At the PBEsol level, the band of the Si-O stretch of O bonded to Hf and Si (mixed with the antisymmetric Hf-O stretch of O bonded to Hf and Si; Si-O stretch of OH bonded to Si; the lower in wavenumber of 2 such; one mode per cell) at the reacting site after the step O-H* + O-HfI3* → (O)2HfI2* + HI (earlier: HfI4 binds at O-H and loses I as HI) on a-SiO2 surface at a coverage of 4.1 OH/nm² (1.5 nm² supercell) (remark: not checked against measurements; one small patch, and a learned potential made the glass; the product may have lower forms) shows an infrared intensity (per cell, field normal to the surface) of 7.9 km/mol.

According to rev-vdW-DF2, the band of the Si-H stretch of SiH bonded to three Si (one mode per cell) at the reacting site after the step O-H* + O-HfCl3* → (O)2HfCl2* + HCl (earlier: HfCl4 binds at O-H and loses Cl as HCl) on (OH + H)/Si(100)-(2×1) with one pair on every dimer and all pairs oriented alike along the row (1.2 nm² supercell) (remark: not checked against measurements; the product may have lower forms) has an infrared intensity (per cell, field normal to the surface) of 11 km/mol.